DFT results

1. monoclinic Sc<sub>2</sub>InN<sub>3</sub> (No. 12), C2/m order with 50% unlike pairs: MACE-MPA-0 (machine-learned potential) ΔE<sub>f</sub> -1.20 eV per atom
2. CuAg2TeS3I (Cm): rSCAN (remark: doubtful: it includes the strain energy of another functional's geometry) ΔE<sub>f</sub> -0.18 eV per atom
3. rhombohedral Hg<sub>5</sub>S<sub>3</sub>Se<sub>2</sub> (No. 160): r2SCAN (remark: doubtful: it includes the strain energy of another functional's geometry) ΔE<sub>f</sub> -0.23 eV per atom
4. tetragonal Pb<sub>2</sub>HfTiO<sub>6</sub> (No. 123): revTPSS (remark: doubtful: it includes the strain energy of another functional's geometry) ΔE<sub>f</sub> -2.44 eV per atom